Calculated properties

compound & space group & system & theory & remark & metastable transition level (6+/7+) above E$_v$ [eV] \\
\hline
monoclinic hafnium oxide & P2$_1$/c, monoclinic & S substitutional on O neighboring a F substitutional on O (SO–FO) & DFT (r2SCAN) & F_O–S_O(+7) is lower with its parts further apart; F_O–S_O(+7) may not be converged; a level of F_O–S_O may be missing & 0.39 \\